Calculated properties

Compound, Symmetry, Method, Volume per atom [Å^3/atom]
Hf3C2F, P-3m1, SevenNet-0 (machine-learned potential), 12.3